## SnIn₂Br₂I₂ (C2/m, No. 12)
r2SCAN results
E_f: -0.76 eV/atom

## Cd3HgSe2Te2 (P3m1)
r2SCAN results
E_f: -0.54 eV/atom

## Ga₂InAs₂Sb (Cm, No. 8)
PBEsol results
E_f: -0.15 eV/atom

## AuLaSrSTe₂ (Cmcm, No. 63)
r2SCAN+rVV10 results
E_f: -1.59 eV/atom

## OsV₂ (P-3m1, No. 164)
HSE06 results
E_f: -0.52 eV/atom

## Pb₃HgS₄ (P-43m, No. 215)
TPSS results
E_f: -0.26 eV/atom

## AuSc₂Ga (Fm-3m, No. 225)
HSE06 results
E_f: -0.75 eV/atom

## NiSiP₂ (P-4m2, No. 115)
HSE06 results
remark: doubtful: it includes the strain energy of another functional's geometry
E_f: -0.27 eV/atom

## AuRb₂Br (R-3m, No. 166)
r2SCAN results
E_f: -1.17 eV/atom

## AgCaSrSb (F-43m, No. 216)
PET-OMAD-S (machine-learned potential) results
E_f: -0.69 eV/atom

## LaRu2SiAs (I4mm)
PBEsol results
E_f: -0.88 eV/atom

## Al₂NbTi (P4/mmm, No. 123)
PBEsol results
E_f: -0.38 eV/atom

## CuNi₂Si (I4/mmm, No. 139)
PET-OMat-S (machine-learned potential) results
E_f: -0.35 eV/atom

## CrWCl2F4 (C2/m)
HSE06 results
remark: doubtful: it includes the strain energy of another functional's geometry
E_f: -2.07 eV/atom

## Zr2Ni2GeSi (P4mm)
r2SCAN-L results
E_f: -0.78 eV/atom

## Pt₄ZrMg₂Ge (P4/mmm, No. 123)
HSE06 results
E_f: -0.85 eV/atom